First-principles data

compound & case & theory & remark & result \\
\hline
a free-standing (100) film of 8 cation layers cut from polar orthorhombic (Pca21) ZrO2 & polar axis c, with 2 × (O replaced by 2 F) on each face per 26 Å² cell & r2SCAN+rVV10 & not checked against measurements & mid-film polar off-centering as a proportion of bulk, measured along the bulk off-centering direction 101 %; in-plane cation–anion polar displacement magnitude δ_∥ at the film center 0.291 Å; magnitude of the relative cation–anion displacement along the surface normal in the middle of the slab 0.000 Å \\
free-standing HfO2 slab (parent phase: polar orthorhombic Pca21, orientation: (111), cation layers: 6) & bulk P ∥ c, clean slab & r2SCAN+rVV10 & not checked against measurements & mid-film polar off-centering as a proportion of bulk, measured along the bulk off-centering direction 75 %; in-plane cation–anion polar displacement magnitude δ_∥ at the film center 0.220 Å; polar cation shift u_⊥ w.r.t. anions (film center, toward the + face) 0.065 Å \\